According to r2SCAN+rVV10, single Re atom on S-deficient freestanding monolayer 1T-HfS2, with a closest pair of S atoms removed from the top and bottom surfaces (remark: this method missed its lab check) has an energy relative to bulk Re at its deepest site of 2.30 eV, a formation energy of the pass-through transition state, referenced to bulk Re of 3.68 eV, an energy of the most strongly bound site measured from the adatom state on the pristine sheet of -1.83 eV and an energy relative to an adatom on the pristine sheet at the transition state for passing through of -0.44 eV.

According to LAK with a full core hole on r2SCAN geometries, an O atom (neighbours Ga at 1.85 Å (which has 4 O), Ga at 1.96 Å (4 O), Zn at 2.05 Å (4 O), Zn at 2.13 Å (5 O)) in amorphous In-Ga-Zn oxide (In:Ga:Zn = 1:3:6) (defect-free, quenched sample 1, 1 eV broadening, energy scale calibrated to ZnO's measured peak) (remark: such values missed their lab check; a learned potential made the glass) has an oxygen K-edge XAS onset (0.25 Mb cross-section threshold) of 532.76 eV, a center of gravity of the O K-edge absorption from 528 to 548 eV of 538.56 eV and an O K-edge absorption peak energy (single peak) of 535.0 eV.

At the ωB97X-D3(BJ) level, gaseous SiMe2(NiPr2) (name: (diisopropylamido)dimethylsilicon) shows a distance between the central Si atom and a coordinating C atom of 1.888 Å, a d(Si–N) of 1.739 Å, an angle subtended at Si by two C atoms of 107 degrees, a smallest C–Si–N bond angle of 109 degrees and a widest C–Si–N angle of 112 degrees.

According to transition-state theory on rev-vdW-DF2//r2SCAN+rVV10, the reaction O-H* + Ru(tmm)(CO)3 → O-Ru(CO)3(tmm·H)* (Ru(tmm)(CO)3 = tricarbonyl(trimethylenemethane)ruthenium) at a full inhibitor layer of trimethoxy(propyl)silane (bound by Si(nPr)(OMe)3 + H* → SiC5H13O2* + CH4O; 2.8 per nm²) on a-SiO2 with a surface OH coverage of 4.1 per nm² (1.45 nm² surface unit cell, gas-phase pressure of 10 Pa) (remark: not checked against measurements; an upper limit; from a constrained structure, not a true saddle; one patch of a glass that a learned potential made; the slab has a lower form; the true top may be higher; with estimated vibrations) has a lg(k/s⁻¹) for the reaction starting from the adsorbed state, 250 °C of -9.3.

According to PBE0-D3(BJ)//ωB97X-D3(BJ), the gas-phase ion-pair formation e⁻ + In(NMe2)2 → In(NMe2)⁺ + NMe2⁻ + e⁻ (remark: not checked against measurements) has a 0 K thermochemical threshold energy of 6.94 eV.

At the transition-state theory on rev-vdW-DF2//r2SCAN+rVV10 level, methoxo(methyl)bis(methylcyclopentadienyl)hafnium adsorbed on a full inhibitor layer of acetylacetone (enol) (bound by Hacac + NH2* → C5H7O2* + NH3; 3.4 per nm²), less one molecule per cell, on amorphous Si3N4, surface groups: 4.3 NH2/nm² + 4.3 NH/nm² (1.16 nm² of surface per supercell) (remark: not checked against measurements; one patch of a glass that a learned potential made; the slab has a lower form; with estimated vibrations) shows an Arrhenius desorption activation energy of the intact molecule at 250 °C of 0.69 eV, a 150 °C rate constant for desorption as the intact molecule, as log10(k/s⁻¹) of 10.6 and a 250 °C rate constant for desorption as the intact molecule, as log10(k/s⁻¹) of 12.1.

According to rev-vdW-DF2, the reaction NiO(Cp)* → Ni(Cp)* + O* on Ni(111) (remark: this method missed its lab check) has an Ea from the adsorbed reactant of 0.30 eV.

At the rev-vdW-DF2 level, Ti_B defect in a freestanding h-BN monolayer (remark: depends on the cell's size; not checked against measurements) shows a formation energy when neutral (from hcp Ti and α-B) of 3.58 eV.

According to PBEsol ΔSCF on r2SCAN+rVV10 geometries, a Cl atom (bonded to Ti, and to Zn of the surface) of intact adsorbed TiCl4 on pristine am-InGaZnO4 surface (coverage 0.86 × 10¹⁴ cm⁻²) (remark: its lab check passed, but had no case like this; one small patch, and a learned potential made the glass) has a Cl 2p3/2 core-level binding energy (CLBE, from the surface's pre-adsorption vacuum level, aligned to one measured peak) of 204.65 eV.

According to PBE0-D3(BJ), the gas-phase reaction Si(NC4H8)(OMe)3 → Si(OMe)3 + NC4H8 (NC4H8: pyrrolidino) (remark: not checked against measurements) has a bond-breaking enthalpy at 298 K of 399.9 kJ/mol and a ΔS of reaction at T = 298 K and p = 1 bar of 194 J/(mol K).

According to ωB97M-V/SMD//B3LYP-D4 with no outer waters, the aqueous [Co(NH3)3(H2O)3]³⁺ ion (octahedrally coordinated, singlet spin state) (remark: a species may have a lower form) has an E_HOMO of -12.778 eV, a LUMO level (possibly a diffuse orbital) of -0.597 eV, a solvation energy from a continuum solvent model of -1941.8 kJ/mol and an electric dipole moment with respect to the center of mass of 1.31 D.

At the DFT (r2SCAN) level, antipolar orthorhombic (Pbca) ZrO2 with Si on 12.5% of the cation sites, with the dopants filling adjacent cation planes in turn, normal to the polar phase's c axis (Zr28Si4O64 supercell, cell shape and volume relaxed to zero stress) (remark: not checked against measurements; the monoclinic phase is strongly distorted) shows an E − E_mono of 81.6 meV per formula unit.

According to RPBE//rev-vdW-DF2, the reaction Ti(N(CH3)2)2Cl2* → Ti(CH3NCH2)(N(CH3)2)Cl2* + H* on Si-terminated C54-TiSi2(111) (remark: this method puts whole depositions too far uphill) has an energy change of the surface reaction, each species adsorbed on its own of 0.88 eV.

At the RPBE//rev-vdW-DF2 level, the reaction C2H2* → 2 CH* on Ir(111) precovered with 7.8 CH per nm² (slab area 1.03 × 10⁻¹⁴ cm² per cell) (remark: not checked against measurements) shows an energy change of the surface reaction, each species adsorbed on its own of -0.08 eV.

At the LAK on r2SCAN geometries level, an O atom (bonded to 2 In and 2 Zn; 3.27 Å from the defect) at interstitial H (charge -1; as H on metal; nearest metals In at 1.9 Å, Zn at 1.9 Å, Zn at 3.0 Å, In at 3.1 Å and In at 3.3 Å) in amorphous In-Ga-Zn-O (In:Ga:Zn = 5:1:6) (remark: such values missed their lab check; a learned potential made the glass; usually not the lowest form at this charge) shows a ¹⁷O quadrupole coupling C_Q (eQV_zz/h) of 2.29 MHz.

At the ωB97M-V//ωB97X-D3(BJ) level, gaseous RuO(OH)2 (name: dihydroxooxoruthenium) (remark: a ground state's spin is unsure) shows an E(cation//cation) − E(cation//neutral) of -0.35 eV and an energy of the relaxed anion relative to the anion at the neutral geometry of -0.17 eV.